When Ti2NbBi (space group P4/mmm, #123) is calculated with r2SCAN, the CIELAB lightness L* is 79, the CIELAB a* (+ red, − green) is -1, the CIELAB yellow-blue coordinate b* is 2 and the metric chroma C*_ab is 3.

We ran r2SCAN on Sr2Ag3Zn2 (space group C2/m) and found that its CIELAB lightness L* is 82, its CIELAB a* (+ red, − green) is 1, its CIELAB yellow-blue coordinate b* is 5 and its metric chroma C*_ab is 5.

When AcIr3Ge2 (space group P6/mmm, #191) is calculated with r2SCAN, the CIELAB lightness L* is 81, the CIELAB a* (+ red, − green) is -3, the CIELAB yellow-blue coordinate b* is 16 and the metric chroma C*_ab is 16.

When Sm3Ga (space group Pm-3m, #221) is calculated with r2SCAN, the CIELAB lightness L* is 85, the CIELAB a* (+ red, − green) is -3, the CIELAB yellow-blue coordinate b* is 10 and the metric chroma C*_ab is 11.

We ran r2SCAN on Ca2Pt5Cu2In (space group P4/mbm, #127) and found that its CIELAB lightness L* is 80, its CIELAB a* (+ red, − green) is 0.00, its CIELAB yellow-blue coordinate b* is 2 and its metric chroma C*_ab is 2.

We ran r2SCAN on Sm3Ru2Ge4 (space group C2/m) and found that its CIELAB lightness L* is 73, its CIELAB a* (+ red, − green) is 0.00, its CIELAB yellow-blue coordinate b* is 1 and its metric chroma C*_ab is 1.

We ran r2SCAN on SrPdSn (space group P21/c) and found that its CIELAB lightness L* is 78, its CIELAB a* (+ red, − green) is 1, its CIELAB yellow-blue coordinate b* is 10 and its metric chroma C*_ab is 10.

When Hf2Cu2Sn (space group Cmmm) is calculated with r2SCAN, the CIELAB lightness L* is 77, the CIELAB a* (+ red, − green) is 0.00, the CIELAB yellow-blue coordinate b* is 3 and the metric chroma C*_ab is 3.

We ran r2SCAN on RuAgP (space group P4/nmm, #129) and found that its CIELAB lightness L* is 79, its CIELAB a* (+ red, − green) is -6, its CIELAB yellow-blue coordinate b* is 2 and its metric chroma C*_ab is 6.

We ran r2SCAN on CaLa2YS4 (space group P2/m, #10) and found that its CIELAB lightness L* is 57, its CIELAB a* (+ red, − green) is 8, its CIELAB yellow-blue coordinate b* is 21 and its metric chroma C*_ab is 23.

We ran r2SCAN on LiScGe (space group P-62m, #189) and found that its CIELAB lightness L* is 78, its CIELAB a* (+ red, − green) is 1, its CIELAB yellow-blue coordinate b* is -3 and its metric chroma C*_ab is 3.

When ScTaPt4 (space group C2/m, #12) is calculated with r2SCAN, the CIELAB lightness L* is 75, the CIELAB a* (+ red, − green) is -1, the CIELAB yellow-blue coordinate b* is -1 and the metric chroma C*_ab is 1.

We ran r2SCAN on Zn5In (space group P4/mmm) and found that its CIELAB lightness L* is 93, its CIELAB a* (+ red, − green) is 0.00, its CIELAB yellow-blue coordinate b* is -3 and its metric chroma C*_ab is 3.

We ran r2SCAN on NdIrIn2 (space group Cmcm, #63) and found that its CIELAB lightness L* is 77, its CIELAB a* (+ red, − green) is 3, its CIELAB yellow-blue coordinate b* is -1 and its metric chroma C*_ab is 3.

When TiIrZn (space group Cmcm, #63) is calculated with r2SCAN, the CIELAB lightness L* is 74, the CIELAB a* (+ red, − green) is 0.00, the CIELAB yellow-blue coordinate b* is -2 and the metric chroma C*_ab is 2.

We ran r2SCAN on Hf3O (space group P6322, #182) and found that its CIELAB lightness L* is 74, its CIELAB a* (+ red, − green) is 2, its CIELAB yellow-blue coordinate b* is -4 and its metric chroma C*_ab is 4.

When YAg6Si2 (space group P4/mmm, #123) is calculated with r2SCAN, the CIELAB lightness L* is 79, the CIELAB a* (+ red, − green) is 5, the CIELAB yellow-blue coordinate b* is 4 and the metric chroma C*_ab is 7.

When NiAsP (space group P213, #198) is calculated with r2SCAN, the CIELAB lightness L* is 82, the CIELAB a* (+ red, − green) is -1, the CIELAB yellow-blue coordinate b* is 0.00 and the metric chroma C*_ab is 1.

We ran r2SCAN on V6Mo5Rh (space group Immm, #71) and found that its CIELAB lightness L* is 82, its CIELAB a* (+ red, − green) is 2, its CIELAB yellow-blue coordinate b* is 3 and its metric chroma C*_ab is 3.

When Ba2NiPt6Si (space group R-3m, #166) is calculated with r2SCAN, the CIELAB lightness L* is 79, the CIELAB a* (+ red, − green) is -1, the CIELAB yellow-blue coordinate b* is 1 and the metric chroma C*_ab is 1.

We ran r2SCAN on MoIrP (space group Pnma) and found that its CIELAB lightness L* is 79, its CIELAB a* (+ red, − green) is -2, its CIELAB yellow-blue coordinate b* is 4 and its metric chroma C*_ab is 5.

We ran r2SCAN on ScMo2Al (space group F-43m, #216) and found that its CIELAB lightness L* is 75, its CIELAB a* (+ red, − green) is 7, its CIELAB yellow-blue coordinate b* is -2 and its metric chroma C*_ab is 7.

We ran r2SCAN on Zr6GaSn (space group Pm-3, #200) and found that its CIELAB lightness L* is 81, its CIELAB a* (+ red, − green) is 0.00, its CIELAB yellow-blue coordinate b* is 4 and its metric chroma C*_ab is 4.

When Y3Zn (space group Immm, #71) is calculated with r2SCAN, the CIELAB lightness L* is 76, the CIELAB a* (+ red, − green) is 1, the CIELAB yellow-blue coordinate b* is -3 and the metric chroma C*_ab is 3.